Q: What does PBE give for alpha-Ti3C2Si (-0.8% (0001) biaxial strain)?
A: The mean density of states in a window of roughly ±0.4 eV centred on EF is 0.315 states/eV per atom, the E_strained − E_unstrained is 2.496 meV per atom and the mean in-plane stress (negative in compression) is -3.278 GPa.

Task: estimate the PBE+D3(BJ) result for VPt3Se8 in P-3m1 (+2% uniaxial strain along [1-100], other dimensions held).
Answer: mean density of states in a window of roughly ±0.4 eV centred on EF 0.388 states/eV per atom, spin polarization near the Fermi level 43.47 %, maximum site-projected spin moment 1.596 μB, E_strained − E_unstrained 3.338 meV per atom and σ (uniaxial, tension positive) 2.862 GPa